DFT results

Formula & Space group & Case & Method & Result \\
\hline
Th$_{2}$NSbO & - & (100) film, t ≈ 10 Å, outermost Th atoms replaced with Ce & GGA-PBEsol & DOS near E$_{F}$ (about ±0.2 eV) 1.092 states/eV per atom; spin polarization near the Fermi level 87.33 %; highest spin moment of any atom 0.534 Bohr magnetons \\
RhNi$_{2}$Te$_{6}$ & P-31m & - & PBEsol+DMFT & largest long-lived d-shell local moment in the paramagnetic state 0.062 Bohr magnetons; max. instantaneous d moment 1.142 Bohr magnetons; ratio of the quasiparticle effective mass to the band mass 1.085 \\
BaRh$_{2}$Ge$_{2}$ & I4/mmm & (101) surface plane, 11.8 Å thick & BEEF-vdW & work function 4.2 eV \\
delta-Pd$_{2}$Al$_{3}$ & - & substitutional Zn impurity at the Pd site, 1 of 18 replaced & HSE & substitution energy 2.1 eV \\